DFT results

With PBEsol, we obtain for Ta in hcp Ru at the symmetric tilt grain boundary with boundary plane (20-21) and rotation axis [1-210] (0.72 nm² per solute atom) (remark: only its sign in r2SCAN was checked against measurements) a Rice-Wang change in the work of separation per solute atom (negative if embrittling) (solute left where the cleavage finds it) of 0.13 eV.
With r2SCAN + Boltzmann transport with a constant mean free path, we obtain for La2C2Cl in C2/c, No. 15 (r2SCAN-optimized geometry with lattice parameters b < c < a) (remark: this method missed its lab check; the mean Hall coefficient's sign depends on the scattering that is assumed; so anisotropic that a polycrystal's value can lie far from the mean; numerically unsure, as it hardly conducts in one direction) an ordinary weak-field Hall coefficient at 295 K (negative if electron-like) (averaged over directions) of 20.6 ×10⁻¹⁰ m³/C.
Calculations on isolated Rh_ad on Cl:Si(100)-(2×1) (one Si–Cl bond per dimer atom) with PBEsol (remark: the same calculation in r2SCAN+rVV10 missed its lab check on barriers; a lower route may have been missed; the adatom is metastable, as it's lower once it enters or rearranges the surface; it may sink or react before it hops; it lies within the top layers, so is no ordinary adatom) yield a hopping diffusion barrier in the easiest direction of 1.125 eV and a hopping diffusion barrier in the second easiest direction of 1.885 eV.
Calculations on a C atom (in C6H18N3Si; bonded to 3 H and N; C-N 1.45 Å; one of 5 alike) of reacted SiH(NMe2)3 (split into C6H18N3Si (on O and Zn) and H (on Ga)) on bare a-InGaZnO4 (adsorbed at an areal density of 0.86/nm²) with PBEsol ΔSCF on r2SCAN+rVV10 geometries (remark: not checked against measurements; one small patch, and a learned potential made the glass; other products may be lower) yield a core-level C 1s binding-energy shift (relative to C bonded to 3 H and N in gaseous SiH(NMe2)3) of 0.54 eV.
With transition-state theory on rev-vdW-DF2//r2SCAN+rVV10, we obtain for the reaction benzaldehyde → C7H6O* (in which the surface's O-Si bond parts) on a-SiO2 with a surface OH coverage of 4.1 per nm² (at a gas pressure of 10 Pa, in a 1.45 nm² simulation cell) (remark: this method missed its lab check on sticking probabilities; one patch of a glass that a learned potential made; the slab has a lower form) a log10 of the net rate per site in s⁻¹, ignoring competing reactions (150 °C) of -12.0, a log10 of the net rate per site in s⁻¹, ignoring competing reactions (250 °C) of -10.0, a log10 of the net rate per site in s⁻¹, ignoring competing reactions (350 °C) of -8.7 and a log10 of the net rate per site in s⁻¹, ignoring competing reactions (450 °C) of -8.1.
Calculations on the gas-phase dissociative electron attachment e⁻ + WCl5(NEtMe) → WCl5⁻ + NEtMe with B2GP-PLYP-D3(BJ)//ωB97X-D3(BJ) (remark: not checked against measurements) yield a thermochemical threshold energy at 0 K of -0.71 eV.
Calculations on near-interface H interstitial in nitrided SiO2/4H-SiC on the polar faces (1.2 Å into the amorphous SiO2 from interface 2, the C face, (000-1), of 4H-SiC against nitrided SiO2, bonded to 1 N at charge +1, bonded to 1 O at charge -1) with HSE06 (remark: one site in one model; the H stays a proton, with its electrons on the stack's own atoms) yield a net spin moment (charge state -1) of 0.00 μB, a length of the H atom's shortest bond, to O (charge state -1) of 1.021 Å and an intrinsic atomic orbital (IAO) charge of the H atom (charge state -1) of 0.34 e.
With HSE06 + one-dimensional multiphonon theory, we obtain for Ta at an interstitial site (Ta_i) in monoclinic HfO2 (total magnetic moment 1 μB for q = 0 and 0 μB for q = -1) (remark: such values missed their lab check badly, and real capture can be far faster) a direct multiphonon capture cross-section at 300 K (electron capture at charge 0) of 5.8e-15 cm², a direct multiphonon capture cross-section at 150 K (electron capture at charge 0) of 8.3e-15 cm², a direct multiphonon capture cross-section at 450 K (electron capture at charge 0) of 4.4e-15 cm², a direct multiphonon capture coefficient at 300 K (electron capture at charge 0) of 5.4e-08 cm³/s and an activation energy of the capture cross-section near 300 K (electron capture at charge 0) of -0.02 eV.
With r2SCAN on r2SCAN+rVV10 geometries, we obtain for a C atom (bonded to 3 F and C; one of 2 alike) of intact adsorbed hexafluoroacetylacetone (enol) on clean Cu(111) surface (adsorbed at an areal density of 1.14/nm²) a Bader charge of C (ground state) of 1.81 e, a Bader charge of C (with the core hole, counting its charge) of 0.82 e, an adsorbate's gain of Bader electrons with the core hole (which overstates the charge transfer) of 0.62 and a range of the initial-state C 1s shifts over the like atoms (highest less lowest) of 0.28 eV.
Calculations on single Zr atom on freestanding pristine monolayer 1T-PtSe2 with rev-vdW-DF2 on r2SCAN+rVV10 geometries (remark: not checked against measurements) yield a barrier to pass through the sheet from its deepest site of 3.39 eV.
With PBE0-D3(BJ)//ωB97X-D3(BJ), we obtain for gaseous BCl2(OH2) (name: aquadichloroboron) (remark: not checked against measurements) a vertical ionization energy of 7.44 eV, an adiabatic ionization energy of 5.76 eV, a vertical electron affinity of 0.24 eV, an adiabatic electron affinity (the anion is in loosely held pieces) of 1.43 eV and an anion vertical detachment energy (the anion is in loosely held pieces) of 2.53 eV.
With PBEsol, we obtain for tetragonal P42/nmc Hf0.5Zr0.5O2 with Ca substituting 3.12% of the cation sites and charge-compensating vacancies on 1.56% of the O sites (-1% biaxial strain relative to the polar phase's (001) plane, lowest-energy orientation for this phase, one Zr16Hf15CaO63 SQS cell) (remark: not checked against measurements) a shortest edge of the pseudocubic cell of 4.988 Å, a middle edge of the pseudocubic cell of 5.085 Å and a longest edge of the pseudocubic cell of 5.192 Å.